formula	case	theory	remark	result
amorphous In-Zn oxide (In:Zn = 1:1)	O atom (bonded to 4 In; 2.73 Å from the defect) at interstitial H (charge -1; as H on metal; nearest metals Zn at 1.7 Å, In at 1.8 Å, In at 3.1 Å, Zn at 3.1 Å and In at 3.3 Å)	r2SCAN	such values missed their lab check; a learned potential made the glass; usually not the lowest form at this charge; includes a lasting rearrangement of the glass	quadrupole coupling C_Q of ¹⁷O -2.58 MHz; field-gradient asymmetry η 0.64
ferroelectric LiO3Ta	tungsten-on-lithium substitution (W_Li), chemical potentials referenced to the elemental phases	HSE06	an unsure finite-size correction; a hybrid suits this metal reservoir poorly; not checked against measurements	formation energy with Fermi level in mid gap 0.09 eV; most stable charge with Fermi level in mid gap 5 e; formation energy with Fermi level at valence band top (charge +5) -13.63 eV